Computed values

RhGaSb (F-43m), neutral Sb vacancy, 24-atom cell
functional: OFR2
density of states within about 0.4 eV of the Fermi energy: 0.499 states/eV per atom

tetragonal HfRuPdGa (100) (I4̄m2, no. 119), 10.5 Å film
functional: optB88-vdW
E_vac − EF: 4.45 eV

orthorhombic TiTe₅ (Cmcm, no. 63), free-standing 2D crystal, 2 layers
functional: HSE06+D3(BJ)
density of states within about 0.2 eV of the Fermi energy: 0.075 states/eV per atom

Sn2SiGe5C2 (Cm)
functional: BLYP
remark: doubtful: it includes the strain energy of another functional's geometry
ΔHf: 0.56 eV/atom

cubic HfAgCuIn (F4̄3m, no. 216)
functional: PET-OMAD-S (machine-learned potential)
remark: without LO-TO splitting
highest optical phonon frequency at Γ: 155 cm-1

tetragonal W₂RuNi (I4/mmm, no. 139)
functional: MACE-MPA-0 (machine-learned potential)
second-order elastic constant C44: 146.0 GPa
Hill-averaged Poisson ratio: 0.330
longitudinal wave speed cL in a polycrystal: 5.571 km/s
shear sound speed (polycrystalline): 2.809 km/s
Debye temperature ΘD from the average sound velocity: 387.5 K

monoclinic Al₈PAs₅Sb₂ (Pm, no. 6), neutral As-on-Al antisite (site 2 of 8), 48-atom cell
functional: RS-DDH
computed maximum gap around the Fermi energy: 1.042 eV
computed HOMO-LUMO energy gap ΔEHL: 1.042 eV

orthorhombic HRhS₂ (Pmn2₁, no. 31), free-standing 2D crystal, 3 layers
functional: rVV10
valence band maximum below the vacuum level: 5.49 eV

monoclinic Si₁₀C₉Br (Cm, no. 8), close pair
functional: mBEEF
remark: doubtful: it includes the strain energy of another functional's geometry
pair association energy (negative favors association): -2.101 eV

trigonal HfOsP (P31m, no. 157), Se-on-P substitution (next to 6 Hf and 3 Os), 1 in 9
functional: PBEsol
density of states within about 0.4 eV of the Fermi energy: 0.440 states/eV per atom

ZrTiPd (P4/mmm)
functional: rev-vdW-DF2
density of states within about 0.2 eV of the Fermi energy: 0.761 states/eV per atom

high-pressure uranyl oxide (100), 10.4 Å film
functional: HSE06
computed band gap Eg: 3.68 eV
experimental value: bulk UO3 (phase not stated): band gap 2.3 eV

KBa3Ru2O9 (P-3m1), C substituting for O (5-fold site), 1 in 18
functional: r2SCAN
remark: not the ground state
substitution energy E_sub: 4.89 eV

monoclinic Sc₃AsSe₂ (C2/m, no. 12)
functional: r2SCAN
density of states within about 0.4 eV of the Fermi energy: 0.488 states/eV per atom
Voigt–Reuss–Hill shear modulus: 53.06 GPa
aggregate Young's modulus Y (VRH): 132.2 GPa
Hill-averaged Poisson ratio: 0.246
longitudinal wave speed cL in a polycrystal: 5.626 km/s
shear sound speed (polycrystalline): 3.266 km/s

orthorhombic Mg₃CdF₈ (Cmmm, no. 65), neutral F monovacancy (next to 3 Mg), 24-atom cell, from the pure elements
functional: r2SCAN
remark: doubtful: it includes the strain energy of another functional's geometry
energy of formation: 7.11 eV

tetragonal Cu₂ZnGeTe₄ (I4̄, no. 82), Cd-on-Zn substitution, 1 in 4
functional: PBE0-1/3+SOC
computed HOMO-LUMO energy gap ΔEHL: 1.629 eV

cubic NiAl₁₂ (Im3̄, no. 204), neutral Ni monovacancy, 52-atom cell, Ni-rich
functional: LDA
remark: doubtful: it includes the strain energy of another functional's geometry
energy of formation: 1.78 eV

monoclinic CdSnO₂ (P2₁/m, no. 11), Tl-on-Sn substitution (site 1 of 2), 1 in 8
functional: HSE06+D3(BJ)
computed maximum gap around the Fermi energy: 1.272 eV
computed HOMO-LUMO energy gap ΔEHL: 0.000 eV

monoclinic TlCl₂Br (Cm, no. 8)
functional: rVV10
K0: 14 GPa

MnP-type platinum monosilicide, Fe-on-Pt substitution, 1 in 16
functional: PBEsol
substitution energy E_sub: 0.08 eV

tetragonal BaYMn₄P₄ (P4/mmm, no. 123), Sb-on-P substitution (4-fold site), 1 in 16
functional: HSE06
density of states within about 0.4 eV of the Fermi energy: 0.368 states/eV per atom
degree of spin polarisation around EF: -21.78 %
M_tot per cell: 58.05 μB
largest on-site spin moment: 3.583 μB

tetragonal HfNbAg (001) (P4/nmm, no. 129), 9.6 Å film
functional: GAM
E_vac − EF: 3.81 eV

orthorhombic Y₄SeS₃ (Cmmm, no. 65)
functional: PET-MAD-S 1.6 (machine-learned potential)
volume: 21.8 A^3/atom

MgAuCu2 (P4/mmm), neutral Mg-on-Au antisite, 32-atom cell
functional: HISS
density of states within about 0.4 eV of the Fermi energy: 0.237 states/eV per atom

orthorhombic HfZrW₂Ag₂ (Imma, no. 74)
functional: BEEF-vdW
remark: doubtful: it includes the strain energy of another functional's geometry
mixing energy relative to HfWAg and ZrWAg in the P4/nmm structure: 11.92 meV atom⁻¹

tetragonal Ti₂NbCN₂ (I4mm, no. 107), neutral N monovacancy (next to 4 Nb and 2 Ti), 54-atom cell, from the pure elements
functional: PBEsol
energy of formation: 2.41 eV

tetragonal Li₂PbGeSe₄ (100) (I4̄2m, no. 121), 3.4 Å film
functional: optPBE-vdW
conduction band minimum below the vacuum level: 4.05 eV

orthorhombic IrRh₃ (110) (Pmmm, no. 47), 10.9 Å film
functional: PBEsol
specific surface energy: 2.51 J m⁻²

K2AgAuS2 (C2/m)
functional: PET-OMat-S+D3(BJ) (machine-learned potential)
remark: without LO-TO splitting
highest optical phonon frequency at Γ: 331 cm-1

Na3Bi3ZrS8 (R-3m)
functional: mBEEF
remark: doubtful: it includes the strain energy of another functional's geometry
ΔHf: -1.01 eV/atom

Ta2W2SSe7 (Pm), neutral Se vacancy (site 7 of 7), 24-atom cell
functional: r2SCAN+rVV10+SOC
density of states within about 0.4 eV of the Fermi energy: 0.426 states/eV per atom

cubic Rb₂LaOsO₆ (Fm3̄m, no. 225)
functional: PBEsol
volume: 15.5 A^3/atom